Computed values

CuP15 (copper phosphide) (P21/m, #11) by r²SCAN -> cell volume per atom 23.1 Å³/atom
Pt-Ni-Al compound Pt2NiAl (I4/mmm, #139), (114) slab by r²SCAN+rVV10 -> surface formation energy 2.36 J m-2
Ag2 Cu1 P1 Se4 (I-4, #82) by HSE -> cell volume per atom 23.7 Å³/atom
Co2FeAl (P4/mmm) by r²SCAN -> shear modulus of elasticity 121 GPa, Young's modulus of elasticity 302 GPa
Sb5AsTe3 (P3m1) by r²SCAN+rVV10 -> cell volume per atom 30.6 Å³/atom
KNaBa7Al12O24Te (Pm) by r²SCAN -> crystal density 3.43 g/cm^3, E_compound − E_competing phases 11 meV atom⁻¹, crystal binding energy relative to isolated atoms 5.94 eV per atom
Ti-Mo-Au compound Ti2MoAu2 (I4/mmm, #139), (001) slab by r²SCAN (remark: on (001), next to Au) -> Ea(H2O(g) dissociative adsorption, r2SCAN) 0.92 eV, dissociation barrier of adsorbed H2O (r2SCAN) 1.22 eV, ETS(H2O dissociation, r²SCAN) 0.92 eV, r2SCAN dissociative adsorption energy of H2O (adjacent fragments) 0.32 eV
W6MoReSi16 (tungsten molybdenum rhenium silicide) (Pmma, #51), (001) slab by the study of adsorption in HSE06+D4 (starting from r²SCAN's structures) -> HSE06-D4 Ead of H -0.88 eV, HSE06-D4 Ead of Cl -1.25 eV, hydrogen adsorption energy minus chlorine adsorption energy using HSE06 with the D4 dispersion correction 0.37 eV
MoCoP (molybdenum cobalt phosphide) (P-62m, #189), (11-21) slab by RPBE (remark: on the CoP side of (11−21), next to Co and Mo) -> activation barrier Ea for dissociating gaseous N2 on the surface, calculated with the RPBE functional 0.47 eV, dissociation barrier of adsorbed N2 (RPBE) 1.07 eV, transition-state energy ETS for dissociative adsorption of N2 with the RPBE functional 0.47 eV, dissociative chemisorption energy of N2 with fragments on neighbouring sites at the RPBE level -1.99 eV
YRh2In (Fm-3m), neutral Y vacancy, Y-rich by r²SCAN -> formation enthalpy 3.81 eV
Ta2MoC3 (tantalum molybdenum carbide) (I4/mmm, #139) by r²SCAN -> formation enthalpy -0.42 eV per atom
MgBeB6 (magnesium beryllium boride) (Imma, #74) by r²SCAN+rVV10 -> crystal density 2.39 g/cm^3, E_compound − E_competing phases 199 meV atom⁻¹, crystal binding energy relative to isolated atoms 5.39 eV per atom, density of states at the Fermi level 0.07 per eV per atom
Pb2Ac2O7 (lead actinium oxide) (Fd-3m, #227) by HSE -> computed minimum direct band gap 1.83 eV, computed electronic band gap Eg with SOC included 1.80 eV
CaBiNiSbO6 (Pc) by HSE -> formation enthalpy -1.73 eV per atom
Mn-Co-Os-Al compound MnCoOsAl (F-43m, #216) by r²SCAN -> max. atomic moment 3.10 Bohr magnetons, magnetization 0.00 T, abs((N_↑ − N_↓)/(N_↑ + N_↓)) at EF 0.00 %, energy change from FM to the most stable non-FM ordering -117 meV per magnetic atom
Cu2 Pb1 S4 Si1 (Ama2, #40) by HSE -> cell volume per atom 20.4 Å³/atom
Ba2Ca3C3P2 (Pnma) by r²SCAN -> net magnetization 0.00 μB/atom
ordered Hg0.5Cd0.5Te0.2S0.8 (P21, #4) by r²SCAN+rVV10 -> K0 56 GPa
Nb2 O10 Rb2 Sr2 Ti1 (Ccc2, #37) by r²SCAN -> crystal density 5.09 g/cm^3, E_compound − E_competing phases 1 meV atom⁻¹, crystal binding energy relative to isolated atoms 6.04 eV per atom
CaHf2N2 (R-3m) by r²SCAN -> formation enthalpy -1.49 eV per atom
As2 Ga1 Na1 Sr3 Te2 (P21/c, #14) by HSE -> computed minimum direct band gap 1.82 eV, computed electronic band gap Eg with SOC included 1.67 eV
Ni3Ge2 (nickel germanide) (R-3m, #166) by r²SCAN -> formation enthalpy -0.26 eV per atom
ordered CuIn0.5Al0.5Se0.5S1.5 (P1, #1) by HSE06 with spin-orbit coupling -> offset of the lowest direct bandgap above the fundamental bandgap (HSE06 hybrid functional with spin–orbit interaction) 0.00 eV, Eg(HSE06) − Eg(HSE06+SOC) 0.01 eV
Ce1 O40 Sn4 Tc1 Ti14 (P1, #1) by HSE -> computed Eg 2.97 eV